Computed values

r²SCAN+rVV10 predicts that a substrate-free HfO2 film 8 cation layers thick, cut parallel to the (100) plane of the tetragonal P42/nmc crystal (Miller indices referred to a 3.6 × 3.6 × 5.2 Å cell, 3 H2O adsorbed per 37 Å² surface cell on each side) (remark: not checked against measurements; it may have no barrier to the lower form; some molecules are loosely bound and turn easily; sensitive to the arrangement of H; only metastable) has a magnitude of the vacuum-level offset between the two faces of 0.01 eV. r²SCAN+rVV10 predicts that a free-standing (-101) film of 8 cation layers cut from monoclinic (P21/c) ZrO2 (with 3 H2O taken up on each face per 35 Å² cell) (remark: not checked against measurements; sensitive to the arrangement of H) has a magnitude of the vacuum-level offset between the two faces of 0.00 eV and a change in ionization potential relative to the bare film (from the bulk VBM, averaged over both surfaces) of -0.27 eV. LDA on r²SCAN+rVV10 geometries gives a slab model of the monoclinic Hf0.5Zr0.5O2 (-101) surface (P21/c, free-standing, 8 cation layers) (ordering: alternating Hf/Zr planes, surface substitution: O → NH, 1 per face per cell, cell area: 35 Å²) (remark: not checked against measurements; sensitive to the arrangement of H) a magnitude of the vacuum-level offset between the two faces of 0.01 eV.